{"compound": "rhombohedral LaAlO3", "space_group": "R-3c, no. 167", "system": "complex of a F substitutional on O and a Sr substitutional on La, q = 0", "method": "DFT (r2SCAN)", "remark": "such values missed their lab check", "O 1s ΔBE (initial state, defective minus perfect crystal, 4-atom average at 2.4 Å from the defect center) [eV]": 0.00, "O 1s ΔBE (initial state, defective minus perfect crystal, 4-atom average at 3.4 Å from the defect center) [eV]": -0.15, "O 1s ΔBE (initial state, defective minus perfect crystal, 4-atom average at 3.5 Å from the defect center) [eV]": 0.07, "O 1s ΔBE (initial state, defective minus perfect crystal, 2-atom average at 4.2 Å from the defect center) [eV]": 0.13}
{"compound": "monoclinic HfO2", "space_group": "P21/c", "system": "Ba on Hf's site next to interstitial F, charge -3, on the O site with 3 Hf at 2.04 to 2.14 Å", "method": "DFT (r2SCAN)", "remark": "such values missed their lab check", "initial-state shift in O 1s core-electron binding energy (ΔCEBE) from its perfect-crystal value, for a single atom 1.3 Å from the defect center [eV]": -1.70, "initial-state shift in O 1s core-electron binding energy (ΔCEBE) from its perfect-crystal value, for a single atom 2.7 Å from the defect center [eV]": -1.09, "initial-state O 1s core-level binding-energy shift relative to the perfect crystal (single atom 2.9 Å from the defect center, lower value of the 2 inequivalent sites at that distance) [eV]": -0.69, "O 1s BE(defective) − BE(pristine), initial state only, single atom, higher-valued of 2 kinds of site at 2.9 Å from the defect centre [eV]": -0.60, "initial-state O 1s core-level binding-energy shift relative to the perfect crystal (single atom 3.0 Å from the defect center, lower value of the 2 inequivalent sites at that distance) [eV]": -1.26, "O 1s BE(defective) − BE(pristine), initial state only, single atom, higher-valued of 2 kinds of site at 3.0 Å from the defect centre [eV]": -0.62}
{"compound": "monoclinic ZrO2", "system": "complex of an Y substitutional on Zr and an Y substitutional on Zr, q = 0", "method": "DFT (r2SCAN)", "remark": "such values missed their lab check", "initial-state shift in O 1s core-electron binding energy (ΔCEBE) from its perfect-crystal value, for a single atom 5.7 Å from the defect center [eV]": 0.21}
{"compound": "β-Ga2O3", "space_group": "C2/m", "system": "Ca on Ga's site next to interstitial H, charge 0, on the Ga site with 6 O at 1.94 to 2.07 Å", "method": "DFT (r2SCAN)", "remark": "such values missed their lab check", "initial-state shift in O 1s core-electron binding energy (ΔCEBE) from its perfect-crystal value, for a single atom 0.9 Å from the defect center [eV]": 1.13, "initial-state shift in O 1s core-electron binding energy (ΔCEBE) from its perfect-crystal value, for a single atom 2.5 Å from the defect center [eV]": -0.55, "initial-state shift in O 1s core-electron binding energy (ΔCEBE) from its perfect-crystal value, for a single atom 2.6 Å from the defect center [eV]": -0.29, "initial-state shift in O 1s core-electron binding energy (ΔCEBE) from its perfect-crystal value, for a single atom 2.8 Å from the defect center [eV]": 0.02, "initial-state shift in O 1s core-electron binding energy (ΔCEBE) from its perfect-crystal value, for a single atom 3.0 Å from the defect center [eV]": -0.81, "initial-state O 1s core-level binding-energy shift relative to the perfect crystal (single atom 3.1 Å from the defect center, lower value of the 2 inequivalent sites at that distance) [eV]": -0.86}
{"compound": "A-La2O3", "system": "complex of an Y substitutional on La and the H interstitial, q = +1", "method": "DFT (r2SCAN)", "remark": "such values missed their lab check", "initial-state shift in O 1s core-electron binding energy (ΔCEBE) from its perfect-crystal value, for a single atom 1.7 Å from the defect center [eV]": 0.20, "initial-state shift in O 1s core-electron binding energy (ΔCEBE) from its perfect-crystal value, for a single atom 1.9 Å from the defect center [eV]": 1.76, "initial-state shift in O 1s core-electron binding energy (ΔCEBE) from its perfect-crystal value, for a single atom 2.2 Å from the defect center [eV]": 0.06, "initial-state shift in O 1s core-electron binding energy (ΔCEBE) from its perfect-crystal value, for a single atom 2.7 Å from the defect center [eV]": 0.09, "O 1s ΔBE (initial state, defective minus perfect crystal, 2-atom average at 2.9 Å from the defect center) [eV]": 0.12, "initial-state shift in O 1s core-electron binding energy (ΔCEBE) from its perfect-crystal value, for a single atom 3.4 Å from the defect center [eV]": 0.13}
{"compound": "Hf1 O4 Zr1", "space_group": "Pc, no. 7", "system": "complex of a Mg substitutional on Hf and a Si substitutional on Hf, ferroelectric orthorhombic phase with alternating (001) planes of Hf and Zr, q = -2", "method": "DFT (r2SCAN)", "remark": "such values missed their lab check", "O 1s BE shift vs. defect-free bulk in the initial-state approximation (single atom 3.2 Å from the defect centre, 2nd highest in value of 3 environments at this distance) [eV]": -0.70, "O 1s binding energy shift from the defect-free crystal in the initial-state approximation, for one atom 3.2 Å from the defect centre (highest value of 3 site types at this distance) [eV]": -0.45, "initial-state shift in O 1s core-electron binding energy (ΔCEBE) from its perfect-crystal value, for a single atom 3.8 Å from the defect center [eV]": -0.67, "initial-state shift in O 1s core-electron binding energy (ΔCEBE) from its perfect-crystal value, for a single atom 3.9 Å from the defect center [eV]": -0.92, "initial-state shift in O 1s core-electron binding energy (ΔCEBE) from its perfect-crystal value, for a single atom 4.0 Å from the defect center [eV]": -0.64, "initial-state shift in O 1s core-electron binding energy (ΔCEBE) from its perfect-crystal value, for a single atom 4.4 Å from the defect center [eV]": -0.54}
{"compound": "tetragonal Hf1 O4 Si1", "space_group": "I41/amd, no. 141", "system": "complex of a Si-on-Hf antisite and an Y substitutional on Hf, q = -1", "method": "DFT (r2SCAN)", "remark": "such values missed their lab check", "initial-state shift in O 1s core-electron binding energy (ΔCEBE) from its perfect-crystal value, for a single atom 1.2 Å from the defect center [eV]": 0.26, "initial-state shift in O 1s core-electron binding energy (ΔCEBE) from its perfect-crystal value, for a single atom 1.4 Å from the defect center [eV]": 0.23, "average initial-state O 1s core-level shift (CLS, binding-energy scale) from pristine bulk for 2 atoms in the shell 2.6 Å from the defect center, lower in value of the shell's 2 environments [eV]": -0.69, "initial-state O 1s core-level binding energy shift relative to the pristine crystal, averaged over 2 atoms at 2.6 Å from the defect center (higher value of 2 inequivalent site types at that distance) [eV]": 0.42, "initial-state shift in O 1s core-electron binding energy (ΔCEBE) from its perfect-crystal value, for a single atom 3.0 Å from the defect center [eV]": -0.52, "initial-state shift in O 1s core-electron binding energy (ΔCEBE) from its perfect-crystal value, for a single atom 3.1 Å from the defect center [eV]": 0.18}
{"compound": "α-SnO", "system": "complex of an In substitutional on Sn and a missing O atom, q = -1", "method": "DFT (r2SCAN)", "remark": "such values missed their lab check", "O 1s ΔBE (initial state, defective minus perfect crystal, 2-atom average at 2.2 Å from the defect center) [eV]": -0.29, "initial-state shift in O 1s core-electron binding energy (ΔCEBE) from its perfect-crystal value, for a single atom 3.0 Å from the defect center [eV]": -0.36, "O 1s ΔBE (initial state, defective minus perfect crystal, 2-atom average at 3.6 Å from the defect center) [eV]": -0.14, "O 1s ΔBE (initial state, defective minus perfect crystal, 2-atom average at 4.0 Å from the defect center) [eV]": -0.24}
{"compound": "α-quartz GeO2", "space_group": "P3121", "system": "vacancy of Ge next to interstitial H, charge -3", "method": "DFT (r2SCAN)", "remark": "such values missed their lab check; an unsure alignment", "initial-state shift in O 1s core-electron binding energy (ΔCEBE) from its perfect-crystal value, for a single atom 2.1 Å from the defect center [eV]": -2.59, "initial-state shift in O 1s core-electron binding energy (ΔCEBE) from its perfect-crystal value, for a single atom 2.2 Å from the defect center [eV]": -3.64, "initial-state shift in O 1s core-electron binding energy (ΔCEBE) from its perfect-crystal value, for a single atom 2.5 Å from the defect center [eV]": -2.70, "initial-state shift in O 1s core-electron binding energy (ΔCEBE) from its perfect-crystal value, for a single atom 2.6 Å from the defect center [eV]": -2.69, "initial-state shift in Ge 2p core-electron binding energy (ΔCEBE) from its perfect-crystal value, for a single atom 3.3 Å from the defect center [eV]": -2.33, "average initial-state Ge 2p core-level shift (CLS, binding-energy scale) from pristine bulk for 2 atoms in the shell 3.4 Å from the defect center, lower in value of the shell's 2 environments [eV]": -1.85}
{"compound": "α-Al2O3", "space_group": "R-3c", "system": "Mg on Al's site next to Zr on Al's site, charge 0", "method": "DFT (r2SCAN)", "remark": "such values missed their lab check", "initial-state shift in O 1s core-electron binding energy (ΔCEBE) from its perfect-crystal value, for a single atom 3.0 Å from the defect center [eV]": -0.58, "initial-state shift in O 1s core-electron binding energy (ΔCEBE) from its perfect-crystal value, for a single atom 3.1 Å from the defect center [eV]": 0.11, "initial-state shift in O 1s core-electron binding energy (ΔCEBE) from its perfect-crystal value, for a single atom 3.2 Å from the defect center [eV]": -0.63, "initial-state shift in O 1s core-electron binding energy (ΔCEBE) from its perfect-crystal value, for a single atom 3.3 Å from the defect center [eV]": 0.49}
{"compound": "C-type Y2O3", "system": "complex of a Ge substitutional on Y and a Ge substitutional on Y, q = -2, sites: Y (6 O at 2.25–2.33 Å) and Y (6 O at 2.28 Å)", "method": "DFT (r2SCAN)", "remark": "such values missed their lab check", "initial-state shift in O 1s core-electron binding energy (ΔCEBE) from its perfect-crystal value, for a single atom 3.7 Å from the defect center [eV]": 0.04, "initial-state O 1s core-level binding-energy shift relative to the perfect crystal (single atom 3.8 Å from the defect center, lower value of the 2 inequivalent sites at that distance) [eV]": -1.39, "O 1s BE(defective) − BE(pristine), initial state only, single atom, higher-valued of 2 kinds of site at 3.8 Å from the defect centre [eV]": -0.16, "initial-state shift in O 1s core-electron binding energy (ΔCEBE) from its perfect-crystal value, for a single atom 4.3 Å from the defect center [eV]": -1.05}
{"compound": "B1 MgO", "system": "complex of a B substitutional on Mg and a missing O atom, q = +1", "method": "DFT (r2SCAN)", "remark": "such values missed their lab check", "initial-state shift in O 1s core-electron binding energy (ΔCEBE) from its perfect-crystal value, for a single atom 3.7 Å from the defect center [eV]": 0.51}